Computed values

According to harmonic transition-state theory on RPBE//rev-vdW-DF2, the reaction RuF5* + Si* → RuF4* + SiF* on Ru/Si-terminated CsCl-type RuSi(110) precovered with 14.4 Si per nm² (0.97 nm² cell) (remark: an adsorbed state may be short-lived; it may split as it lands; the surface itself rearranges; the barrier may be far too high, as the path may not begin at the reactant's lowest pose; the path may rise further; only an estimate, as no saddle converged; may be too fast, as any rise to the separated fragments isn't counted) has a log10 of the forward rate constant in s⁻¹ at 200 °C, per site at unit coverages of -2.2, a log10 of the forward rate constant in s⁻¹ at 300 °C, per site at unit coverages of 0.6 and a log10 of the forward rate constant in s⁻¹ at 400 °C, per site at unit coverages of 2.5.
At the rev-vdW-DF2 level, 5-layer WS2 with stacking order AbA-CaC-AbA-BcB-CbC (sites lettered from the bottom, anions in capitals) (remark: not checked against measurements; this method probably binds layers somewhat too strongly) shows a layer-layer binding energy per vdW interface of 22.63 meV/Å^2.
At the HSE06 on r2SCAN geometries level, an O atom (bonded to 3 Ga; 3.34 Å from the defect) at interstitial H (charge +1; as a hydroxyl; nearest metals Ga at 2.3 Å, Ga at 2.4 Å, Ga at 2.7 Å, Ga at 2.7 Å and Ga at 3.0 Å) in amorphous Ga2O3 (remark: such values missed their lab check; a learned potential made the glass) shows a ¹⁷O NMR quadrupolar coupling parameter C_Q of 5.80 MHz.
At the DFT-r2SCAN level, the (As_N–B_Ga) defect complex in α-GaN (charge 0, Cs symmetry, atom: the defect's B, with 3 N and 1 As as neighbours) shows a single-atom spring constant k_max along the stiffest direction with all other atoms clamped of 23.3 eV/Å², a second-largest eigenvalue of the single-atom Hessian (all other atoms frozen) of 15.6 eV/Å² and a lowest eigenvalue of the single-atom Hessian (all other atoms frozen) of 14.8 eV/Å².
According to DFT-HSE06, Sn on Mo's site in 2H-MoTe2 [P63/mmc] has a nearest-neighbour distance dNN of Sn (neighbour: Te), charge +1 of 2.86 Å, a displacement of Sn from the lattice site in charge state +1 of 0.07 Å, a nearest-neighbour distance dNN of Sn (neighbour: Te), charge 0 of 2.85 Å, a displacement of Sn from the lattice site in charge state 0 of 0.10 Å, a nearest-neighbour distance dNN of Sn (neighbour: Te), charge -1 of 2.84 Å and a displacement of Sn from the lattice site in charge state -1 of 0.10 Å.
According to r2SCAN+rVV10, the band of the antisymmetric Cu-O stretch of O bonded to three Cu and Hf (one mode per cell) at the reacting site after the step HfCl4 → HfCl3* + Cl* on pristine Cu2O(111) (1.2 nm² cell) (remark: another termination may be more stable; the product may have lower forms) has a mean internuclear distance r of the bonds taking part in the stretch of 1.858 Å and an axial component of the bond's Cartesian interatomic force constant of 10.2 eV/Å².
At the r2SCAN with semicore states level, a Ga atom (bonded to 4 O at 1.80 to 1.90 Å) in amorphous In-Ga-Zn oxide (In:Ga:Zn = 2:1:3) (defect-free, quenched sample 5) (remark: such values missed their lab check; a learned potential made the glass) shows a ⁷¹Ga quadrupole coupling constant (C_Q) of 20.3 MHz.
According to G0W0@ωB97X-D3(BJ)//ωB97X-D3(BJ), gaseous NbCl5(NH3) (name: amminepentachloroniobium) (remark: not checked against measurements) has an IE of occupied level 13, numbered from the top with degenerate levels merged of 25.1 eV and an IE of occupied level 14, numbered from the top with degenerate levels merged of 29.7 eV.
According to r2SCAN+rVV10, Ta(110)-supported Fe3 cluster (lowest form found, unreacted with the surface) (remark: this method missed its lab check) has a −E_form per atom of the adsorbed cluster, relative to isolated adatoms (positive = stable) of 0.17 eV, an energy cost of splitting off one atom as an isolated adatom of 0.34 eV, an energy per atom relative to the bulk metal of 0.36 eV and a per-atom atomization energy of the supported cluster, to free atoms and the bare surface of 4.53 eV.
According to PBEsol on r2SCAN geometries, vacancy-assisted Fe migration in OsAl [Pm-3m] (on Os's site, paired with a vacancy of Os) (remark: not checked against measurements; an upper bound; activation energies built on it missed their lab check) has an Em (3D) of 2.85 eV and a highest saddle-point energy for solute jumps, relative to the most stable solute–vacancy pair of 2.22 eV.
According to binary-encounter-Bethe (BEB) theory on G0W0 levels//ωB97X-D3(BJ), gaseous IrO2Cl (name: chlorodioxoiridium) (remark: not checked against measurements) has a σ_max (total electron-impact ionization) of 11.2 Å² and a peak position of the electron-impact ionization cross section of 84 eV.
According to r2SCAN + Kubo-Greenwood on PBEsol geometries, amorphous solid Ru36Ta54N10 (melt-quenched, atoms at rest) (remark: this method missed its lab check on glasses; a learned potential made the glass) has a residual resistivity ρ0 of 169 μΩ cm.
According to RPBE on r2SCAN geometries, Bi substituted at the W position in non-crystalline WSi2 (mean over sites) (remark: not checked against measurements; a learned potential made the glass; some hops don't start from their lowest state; other atoms move most in some hops; some hops end in hardly any well; sites were chosen for an easy hop of the host's atom) has an energy barrier for hopping into an adjacent W vacancy of 0.67 eV.
According to DFT-HSE06, the (S_C–H_i) defect complex in C [Fd-3m] (charge 0, spin 1/2, about Cs symmetry, nucleus: S with 1 H at 1.28 Å and 4 C at 1.71 to 1.78 Å, part of the defect and with the most spin) (remark: the isotropic part lacks core polarization) has a smallest-magnitude principal value of the ³³S hyperfine tensor of 64.8 MHz, a ³³S principal hyperfine coupling constant of intermediate magnitude of 67.7 MHz and a sulfur-33 hyperfine interaction principal value of greatest magnitude of 145 MHz.
According to detailed balance with unit sticking on optB88-vdW//rev-vdW-DF2, adsorbed HfI4 on the silicon-terminated (210) surface of HfSi (indexed with b < c < a) (remark: the same calculation in rev-vdW-DF2 missed its lab check on binding energies) has a desorption rate constant at 200 °C, log10(k/s⁻¹) of -17.6, a desorption rate constant at 300 °C, log10(k/s⁻¹) of -11.5 and a desorption rate constant at 400 °C, log10(k/s⁻¹) of -7.2.
At the r2SCAN+rVV10 level, the etch step CH2F2(g) → CH2F (on 1 O and 1 Sr) + F (on 2 Sr), with the surface's Ti-O and Sr-O parted (CH2F2 breaking its C-F bond) on bare (001) face of tetragonal-phase SrTiO3, terminated by a SrO plane (1.21 nm² cell) shows a zero-point vibrational energy correction to the barrier from the adsorbed state of -0.07 eV, a zero-point vibrational energy correction to the TS energy, with separated reactants as the zero of energy of -0.04 eV, a ZPE contribution to the adsorption energy of the unreacted adsorbed state of 0.03 eV and a zero-point energy correction to the reaction energy, from separated reactants to product of 0.01 eV.